Calculated properties

compound, case, method, remark, result
an O vacancy with 2 N in place of 2 O beside it near the interface of amorphous Al2O3 on amorphous In3GaZn2O8, 0.4 Å into the amorphous Al2O3 from interface 1, HISS, one site in one model; a broken-symmetry spin state; the same calculation in HSE06 missed its lab check, transition level above valence band of amorphous In3GaZn2O8 (+2/+1) 1.45 eV
V_O with added N near the a-HfO2/a-In3GaZn2O8 interface, "d_int = 0.5 Å (in a-In3GaZn2O8, from interface #1)", HSE06, one site in one model; includes a wider rearrangement of the stack; this method missed its lab check, transition level above valence band of amorphous In3GaZn2O8 (+4/+3) 1.25 eV